Simulation summary

Q: What does RPBE on r2SCAN+rVV10 geometries give for Ca adatom on a free-standing 1T-SnS2 monolayer with a nearest-neighbour S divacancy across the layer, one vacancy in the top and one in the bottom face (remark: not checked against measurements; may not be converged)?
A: The permeation barrier across the sheet, referenced to the landing site is 1.73 eV.